First-principles data

vdW-DF-C09 gives NiSbO<sub>4</sub> [I4<sub>1</sub>md, No. 109] (remark: doubtful: it includes the strain energy of another functional's geometry) a heat of formation of -1.14 eV/atom.
DFT-r2SCAN predicts that Mn<sub>3</sub>Fe [P6<sub>3</sub>/mmc, No. 194] has a heat of formation of 0.51 eV/atom.
PET-MAD-S 1.6+D3(BJ) (machine-learned potential) gives Cs<sub>2</sub>RbAsF<sub>6</sub> [Fm-3m, No. 225] a heat of formation of -2.73 eV/atom.
revTPSS predicts that Cs<sub>2</sub>KMoCl<sub>6</sub> [Fm-3m, No. 225] (remark: doubtful: it includes the strain energy of another functional's geometry) has a heat of formation of -1.62 eV/atom.
DFT-r2SCAN predicts that Bi<sub>2</sub>MoO<sub>6</sub> [C2/m, No. 12] has a heat of formation of -1.76 eV/atom.
DFT-HSE06 gives MoPd3Rh5 [Imm2] (remark: doubtful: it includes the strain energy of another functional's geometry) a heat of formation of -0.10 eV/atom.
DFT-r2SCAN gives NaHg<sub>2</sub>GaO<sub>4</sub> [I-42m, No. 121] a heat of formation of -1.14 eV/atom.
DFT-PBEsol gives SrScCuTe<sub>3</sub> [Cmcm, No. 63] a heat of formation of -1.12 eV/atom.
DFT-r2SCAN gives Mg<sub>2</sub>Y<sub>3</sub>In [P4/mmm, No. 123] a heat of formation of -0.32 eV/atom.
DFT-PBEsol gives ScWCr<sub>4</sub> [F-43m, No. 216] a heat of formation of 0.03 eV/atom.
MS2 gives ordered IrBiTe<sub>0.75</sub>S<sub>0.25</sub> [R3, No. 146] (remark: doubtful: it includes the strain energy of another functional's geometry) a heat of formation of -0.21 eV/atom.
AM05 predicts that RbLiSnBr<sub>3</sub>Cl<sub>3</sub> [P1, No. 1] has a heat of formation of -1.34 eV/atom.
DFT-HSE06 gives LaFe [R-3m, No. 166] (remark: doubtful: it includes the strain energy of another functional's geometry) a heat of formation of 0.42 eV/atom.
DFT-r2SCAN predicts that ordered Cd<sub>0.25</sub>Zn<sub>0.75</sub>O [R-3m, No. 166] has a heat of formation of -1.43 eV/atom.
DFT-r2SCAN gives wurtsalt ZnZrN<sub>2</sub> a heat of formation of -1.13 eV/atom.
BLYP gives LaAgZn<sub>2</sub> [Pnma, No. 62] (remark: doubtful: it includes the strain energy of another functional's geometry) a heat of formation of -0.34 eV/atom.
DFT-HSE06 gives SrMg<sub>2</sub>Ti<sub>2</sub>O<sub>7</sub> [Cm, No. 8] a heat of formation of -3.03 eV/atom.
PET-MAD-S 1.6+D3(BJ) (machine-learned potential) predicts that ordered BTe<sub>0.75</sub>Se<sub>0.25</sub>S [P1, No. 1] has a heat of formation of -0.22 eV/atom.
DFT-PBEsol predicts that Re<sub>2</sub>WNi<sub>12</sub> [I4/m, No. 87] has a heat of formation of -0.10 eV/atom.
SevenNet-l3i5 (machine-learned potential) predicts that Pd<sub>3</sub>ZnIn<sub>2</sub> [P4/mmm, No. 123] (remark: doubtful: it relaxed to a cell whose proportions differ from the given one's by over 8%) has a heat of formation of -0.52 eV/atom.
DFT-HSE06 predicts that BeMg<sub>2</sub>Te<sub>2</sub>Se [Cm, No. 8] has a heat of formation of -0.87 eV/atom.
r²SCAN+SOC gives LuZnSn<sub>2</sub> [P4/nmm, No. 129] a heat of formation of -0.38 eV/atom.
DFT-PBEsol gives Sr2Pd3ZnSi4 [P-4m2] a heat of formation of -0.67 eV/atom.
DFT-PBEsol predicts that ordered BaZnSi<sub>0.5</sub>Sn<sub>0.5</sub> [P-6m2, No. 187] has a heat of formation of -0.45 eV/atom.